Simulation summary

Stillinger-Weber (force field) predicts that ordered Hg0.5Zn0.5Se0.5Te0.5 in I212121, orthorhombic (8 GPa) has a V/N of 25 Å³ per atom.
BEEF-vdW gives Ba2AuAs in R-3m (remark: without LO-TO splitting) a highest optical phonon frequency at Γ of 125 cm⁻¹.
AM05 predicts that W3S8O in Cmmm, orthorhombic has a computed VBM–CBM gap of 0.0 eV.
r2SCAN gives La2CrCoO6 in R-3 a ΔEf of -2.8 eV/atom.
r2SCAN predicts that Ru2TiMg in P4/mmm, tetragonal has a V/N of 15 Å³ per atom.
PBEsol0 predicts that SbInO3 in Pna21, orthorhombic has a computed VBM–CBM gap of 4.2 eV.
MACE-MPA-0 (machine-learned potential) gives Sm2O2S (samarium oxysulfide) in P-3m1, trigonal a minimum optical phonon frequency ω_min at the Γ point (imaginary modes negative) of 97.71 cm⁻¹.
WC gives Hf2MoIn in P4/mmm (at 2 GPa) a computed VBM–CBM gap of 0.0 eV.